r2SCAN+rVV10 predicts that antipolar orthorhombic (Pbca) ZrO2 with Ca on 3.12% of the cation sites and compensating vacancies on 1.56% of the O sites (clamped to the polar phase's (111) plane at +1% biaxial strain, in its own lowest orientation, one quasi-random Zr31CaO63 cell) has an effective coordination number of Ca of 6.1, a mean bond length of Ca of 2.323 Å, an effective coordination number of Zr of 6.7, a mean bond length of Zr of 2.154 Å, an effective coordination number of O of 3.4 and a mean bond length of O of 2.155 Å.